First-principles data

Formula; Case; Method; Remark; Vacuum level at the polarization's positive face minus that at its negative face [eV]
isolated slab with 8 metal-atom layers built from bulk ferroelectric Pca21 HfO₂ in the (011) orientation; polar c axis, 1 O adsorbed as peroxide per 37 Å² cell on each surface; r2SCAN+rVV10; "not checked against measurements; it may have no barrier to the lower form; only metastable"; -1.19